Computed values

Task: estimate the WC result for a (010)-oriented monoclinic Cu2CdGeS3Te surface (No. 8) (15.8 Å thick) (remark: doubtful: it includes the strain energy of another functional's geometry).
Answer: surface energy per unit area 0.48 J/m²

Q: What does HSE06 give for a (101)-oriented tetragonal intermetallic Mg2Pt surface (No. 140) (6.3 Å thick)?
A: The work function φ is 3.90 eV.

Task: estimate the PBEsol result for monoclinic Mg5STeSe3 (No. 8).
Answer: volume 26.6 A^3/atom

Q: What does AM05 give for rhombohedral SrPbSTe (No. 160)?
A: The calculated bandgap is 1.65 eV.

Q: What does HSE06 give for a (11-20)-oriented trigonal cesium magnesium thallium chloride CsMgTlCl6 surface (No. 149) (13.3 Å thick)?
A: The calculated lowest direct bandgap is 3.172 eV.

Task: estimate the PET-OMat-S (machine-learned potential) result for a (110)-oriented cubic intermetallic YRhPdIn surface (No. 216) (9.4 Å thick).
Answer: surface energy per unit area 0.92 J/m²

Q: What does r2SCAN+SOC give for the Nb_Zr defect in cubic zirconium indium carbide Zr3InC (No. 221) (8.33% Nb substitution) (remark: doubtful: the cells may differ in a second way, such as a distortion that only some of them made, so their differences needn't come from the stated change)?
A: The near-Fermi-level density of states (DOS, window half-width ≈ 0.4 eV) is 0.533 states/eV per atom.

Q: What does r2SCAN give for the Ni_Cu defect in rhombohedral perovskite LaCuO3 (1/8 substitution)?
A: The length of lattice vector a is 5.479 Å, the lattice parameter c is 13.17 Å, the mean distance between the dopant and its 6 nearest neighbours is 1.889 Å and the ΔV_atom/V_atom is -0.270 %.

Task: estimate the HSEsol result for a film, in (100) orientation, of strontium aluminum telluride SrAl2Te4 (ca. 12 Å thick, in the ordered crystal's own setting, outermost Te sites occupied by Se).
Answer: calculated lowest direct bandgap 2.642 eV

Q: What does PBEsol give for monoclinic intermetallic AgNi3In (No. 12)?
A: The average distance d_avg from Ag to the 15 nearest atoms is 2.837 Å.

Task: estimate the PBEsol result for the neutral O_i defect in tetragonal scandium sulfide Sc2S (No. 129) (cell size N_atoms = 24).
Answer: near-Fermi-level density of states (DOS, window half-width ≈ 0.4 eV) 0.787 states/eV per atom

Q: What does Stillinger-Weber (force field) give for tetragonal mercury zinc telluride Hg2Zn3Te5 (No. 119)?
A: The bulk modulus B is 48 GPa.

Q: What does PBEsol give for cubic intermetallic IrRhAl2 (No. 225)?
A: The volume is 13.3 A^3/atom.

Task: estimate the r2SCAN result for the Sn_Ta defect (16-fold site) in rhombohedral intermetallic Ta3Nb3Co7 (No. 160) (1/12 substitution).
Answer: length of lattice vector a 4.841 Å, lattice parameter c 25.91 Å, mean distance between the dopant and its 16 nearest neighbours 2.869 Å and ΔV_atom/V_atom 0.321 %

Q: What does HSEsol give for the neutral S_Te defect (site 1 of 7) in trigonal W4STe7 (No. 156) (cell size N_atoms = 36)?
A: The calculated largest gap near EF is 0.397 eV and the calculated energy gap between occupied and unoccupied states is 0.397 eV.

Q: What does r2SCAN-L give for hexagonal intermetallic LaInAl (No. 187)?
A: The near-Fermi-level density of states (DOS, window half-width ≈ 0.4 eV) is 0.545 states/eV per atom.

Q: What does MACE-MPA-0 (machine-learned potential) give for the Pt_Pd defect (next to 4 Nb and 8 Pd) in tetragonal intermetallic ScNbPd6 (No. 123) (1/24 substitution)?
A: The ΔE_sub is -0.40 eV.

Q: What does HSE06 give for the (110) surface of NaPbIrH6 (F-43m) (5.2 Å film)?
A: The film thickness (nucleus to nucleus) is 4.474 Å and the minimum atomic pair distance r_min is 1.642 Å.

Q: What does LDA give for a neutral Fe vacancy (12-fold site) in ZrFe6P4 (P-6m2) (33-atom cell)?
A: The near-Fermi-level density of states (DOS, window half-width ≈ 0.4 eV) is 0.834 states/eV per atom.

Task: estimate the r2SCAN result for orthorhombic intermetallic Fe6Pt5Ni (No. 71).
Answer: net magnetic moment μ 1.79 μB per atom

Q: What does HSE12 give for a two-dimensional crystal of monoclinic WMo4S4Se6 (No. 8) (1 ML) (remark: doubtful)?
A: The VBM depth below vacuum is 6.18 eV.

Task: estimate the HISS result for the (110) surface of NbPt2 (Immm) (11.4 Å film).
Answer: work function φ 4.98 eV

Task: estimate the PET-OMat-S (machine-learned potential) result for tetragonal calcium manganese ruthenium germanide CaMnRuGe2 (No. 119) (remark: without LO-TO splitting).
Answer: highest Γ-point phonon frequency 261 cm⁻¹

Task: estimate the PBEsol result for K2UBr6 (Fm-3m).
Answer: volume 34.6 A^3/atom

Task: estimate the TM result for a (100)-oriented monoclinic rubidium oxide RbO8 surface (No. 12) (7.0 Å thick) (remark: doubtful: it includes the strain energy of another functional's geometry).
Answer: surface energy per unit area 0.10 J/m²

Q: What does BLYP give for the (11-20) face of hexagonal indium metal (In) (No. 176) (8.8 Å thick) (remark: doubtful)?
A: The near-Fermi-level density of states (DOS, window half-width ≈ 0.2 eV) is 0.450 states/eV per atom.

Task: estimate the r2SCAN+rVV10 result for the K_Sr defect (10-fold site) in hexagonal strontium oxide chloride (Sr4OCl6) (No. 186) (1/16 substitution).
Answer: ΔE_sub 4.23 eV

Q: What does PBEsol give for a (010)-oriented σ-dinickel diphosphate surface (4.9 Å thick) (remark: not the ground state)?
A: The surface energy per unit area is 0.64 J/m².

Q: What does r2SCAN+SOC give for B2 GdAl (Pm-3m)?
A: The near-Fermi-level density of states (DOS, window half-width ≈ 0.2 eV) is 0.358 states/eV per atom, the largest atomic spin magnetic moment is 6.840 Bohr magnetons and the maximum absolute m_orb over all atomic sites is 0.013 Bohr magnetons.

Q: What does r2SCAN+D3(BJ)-ATM+SOC give for a (010)-oriented orthorhombic HgZn2SSe2 surface (No. 44) (6.1 Å thick) (remark: doubtful: it includes the strain energy of another functional's geometry)?
A: The surface energy per unit area is 0.50 J/m².

Q: What does PBEsol give for a (11-20) film of Zr3O (about 11 Å thick, with Sn for the outermost Zr)?
A: The near-Fermi-level density of states (DOS, window half-width ≈ 0.2 eV) is 0.581 states/eV per atom.

Task: estimate the BEEF-vdW result for orthorhombic intermetallic Co6Cu2AgAl6 (No. 69) (remark: doubtful: it includes the strain energy of another functional's geometry).
Answer: ΔHf -0.20 eV atom⁻¹